DFT results

Calculations on the Nb_{Zr} defect (site 2 of 2) in Zr3HfO8 [Pmm2] (1-in-12 replacement) with RPBE yield a total magnetization of the cell of 1 Bohr magnetons and a max. atomic spin moment ms of 0.742 Bohr magnetons. With GGA-PBEsol, we obtain for the V_{Zn}^0 defect in Zn2Mg3O5 [C2/m] (simulation box of 30 atoms) a total magnetization of the cell of 1.909 Bohr magnetons and a max. atomic spin moment ms of 0.196 Bohr magnetons. With LDA, we obtain for a neutral H interstitial in WMoTe4 [P-6m2] (24-atom cell) (remark: doubtful) a total magnetization of the cell of 0.000 Bohr magnetons and a max. atomic spin moment ms of 0.000 Bohr magnetons. Calculations on the Li_{Mg} defect (site 1 of 2) in ZnMg4O5 [C2/m] (25% Li doping) with PBE+D3(BJ) yield a total magnetization of the cell of 1 Bohr magnetons and a max. atomic spin moment ms of 0.325 Bohr magnetons. Calculations on the Ti_{Mg}^0 defect in MgB2TiO6 [R-3] (simulation box of 40 atoms) with GGA-PBEsol yield a total magnetization of the cell of 2 Bohr magnetons and a max. atomic spin moment ms of 0.780 Bohr magnetons. Calculations on the As_{i}^0 defect in AlInPAs [R3m] (simulation box of 28 atoms) with rSCAN yield a total magnetization of the cell of 1 Bohr magnetons and a max. atomic spin moment ms of 0.172 Bohr magnetons. With GGA-PBEsol, we obtain for a neutral F interstitial in perovskite KZnF3 [Pm-3m] (35-atom cell) a total magnetization of the cell of 0.929 Bohr magnetons and a max. atomic spin moment ms of 0.070 Bohr magnetons. With PBEsol+D3(BJ), we obtain for the H_{i}^0 defect in trilithium antimonide [Fm-3m] (simulation box of 32 atoms) (remark: doubtful) a total magnetization of the cell of 0.000 Bohr magnetons and a max. atomic spin moment ms of 0.000 Bohr magnetons. With GGA-PBEsol, we obtain for the V_{Se}^0 defect in Sr3SeTe2 [P-6m2] (simulation box of 24 atoms) (remark: doubtful) a total magnetization of the cell of 0.170 Bohr magnetons and a max. atomic spin moment ms of 0.003 Bohr magnetons. Calculations on the Cu_{i}^0 defect in GaInSc2O6 [P-3m1] (simulation box of 30 atoms) with GGA-PBE (remark: doubtful) yield a total magnetization of the cell of 0.000 Bohr magnetons and a max. atomic spin moment ms of 0.000 Bohr magnetons. With GGA-PBE, we obtain for the C_{N} defect (site 7 of 8) in Ge3Si3N8 [Pm] (1-in-16 replacement) a total magnetization of the cell of 1 Bohr magnetons and a max. atomic spin moment ms of 0.229 Bohr magnetons. With rVV10, we obtain for the V_{Zr}^0 defect (site 1 of 2) in Zr2Hf3S3Se7 [P3m1] (simulation box of 45 atoms) (remark: doubtful: the moment doesn't fit the electron count, so bands are partly filled on this k-mesh) a total magnetization of the cell of 1.702 Bohr magnetons and a max. atomic spin moment ms of 0.183 Bohr magnetons. With GGA-PBE, we obtain for the Ga_{Zr} defect in TiZrSrBaO6 [F-43m] (1-in-4 replacement) (remark: doubtful) a total magnetization of the cell of 0.004 Bohr magnetons and a max. atomic spin moment ms of 0.000 Bohr magnetons. Calculations on the As_{S} defect in In2SeS [P-6m2] (1-in-8 replacement) with PBE+D3(BJ) (remark: doubtful: the moment doesn't fit the electron count, so bands are partly filled on this k-mesh) yield a total magnetization of the cell of 0.556 Bohr magnetons and a max. atomic spin moment ms of 0.066 Bohr magnetons. Calculations on the Sb_{S} defect in GaIn3Se3S [P3m1] (-3% biaxial strain in the (0001) plane (indexed on the ordered cell), 1 in 4) with LDA (remark: doubtful) yield a total magnetization of the cell of 0.292 Bohr magnetons and a max. atomic spin moment ms of 0.046 Bohr magnetons. Calculations on the Mg_{Li} defect in Li2RbH3 [P-3m1] (1-in-8 replacement) with SCAN (remark: doubtful) yield a total magnetization of the cell of 0.211 Bohr magnetons and a max. atomic spin moment ms of 0.012 Bohr magnetons. With rVV10, we obtain for the Sn_{As} defect in aluminium arsenide [I-4m2] (+1.5% biaxial strain in the (001) plane, 1/27 doping) (remark: doubtful: the moment doesn't fit the electron count, so bands are partly filled on this k-mesh) a total magnetization of the cell of 0.749 Bohr magnetons and a max. atomic spin moment ms of 0.197 Bohr magnetons. With GGA-PBE, we obtain for the Sb_{Sn} defect (site 3 of 3) in Sn3HfS8 [Cm] (1-in-6 replacement) (remark: doubtful: the moment doesn't fit the electron count, so bands are partly filled on this k-mesh) a total magnetization of the cell of 0.555 Bohr magnetons and a max. atomic spin moment ms of 0.076 Bohr magnetons. Calculations on Te substituting for Cl (site 2 of 2) in Li4Cl3Br [Cmmm] (1 in 12) with RPBE yield a total magnetization of the cell of 1 Bohr magnetons and a max. atomic spin moment ms of 0.635 Bohr magnetons. Calculations on the Pb_{Ga} defect in β-AlGaO3 [C2/m] (25% Pb doping) with r²SCAN yield a total magnetization of the cell of 0.975 Bohr magnetons and a max. atomic spin moment ms of 0.191 Bohr magnetons. Calculations on a neutral Mo-on-Te antisite in WMoS2Te2 [P-6m2] (under -1.6% of biaxial strain in the (0001) plane (on the ordered crystal's own axes), 24-atom cell) with rVV10 (remark: doubtful: the moment doesn't fit the electron count, so bands are partly filled on this k-mesh) yield a total magnetization of the cell of 0.624 Bohr magnetons and a max. atomic spin moment ms of 0.147 Bohr magnetons. With SCAN, we obtain for a neutral Si vacancy (site 2 of 6) in SnGeSi10 [Cm] (36-atom cell) (remark: doubtful) a total magnetization of the cell of 0.245 Bohr magnetons and a max. atomic spin moment ms of 0.042 Bohr magnetons. Calculations on Ge substituting for B in NaMgBO3 [C2/c] (1 in 6) with PBE+D3 yield a total magnetization of the cell of 1 Bohr magnetons and a max. atomic spin moment ms of 0.670 Bohr magnetons. With r²SCAN, we obtain for the V_{La}^0 defect in CaCu5-type lanthanum pentanickel (simulation box of 36 atoms) (remark: doubtful) a total magnetization of the cell of 14.18 Bohr magnetons.